When Ru segregated at the Σ7 (321)[1̄11] symmetric tilt grain boundary in fcc Rh (areal solute density 1/0.81 nm⁻²) is calculated with r²SCAN (remark: not checked against measurements; the host has moments that may be an artifact), the E_seg^FS (substitutional site in bulk Rh → as-cleaved surface site, negative = bound) is 0.38 eV. We ran r²SCAN on interfacial Co in coherently matched Rh(111)/Ru(0001) (A = 0.75 nm² per solute, coincidence lattice of 1:1 surface meshes, azimuthal rotation 0°, Ru strained by -0.6% and -0.6%) (remark: not checked against measurements; an idealized interface, with no sites tried inside the Ru; the host has moments that may be an artifact; the conductor would break within itself first) and found that its surface segregation energy of the solute at the Ru fracture surface relative to a substitutional site in bulk Rh (negative = favorable) is 0.70 eV. We ran r²SCAN on Cu at the Rh(111)/N-terminated wurtzite AlN(0001̄) coincidence interface (one solute per 0.75 nm² of interface, lattice-matched at 4:3 surface cells with a 30° twist, mismatch strain of -0.1% and -0.1% taken up by AlN) (remark: not checked against measurements; an idealized interface, with no sites tried inside the AlN) and found that its E_seg^FS, solute from a bulk substitutional site in Rh to the Rh fracture surface (negative = binding) is -0.37 eV.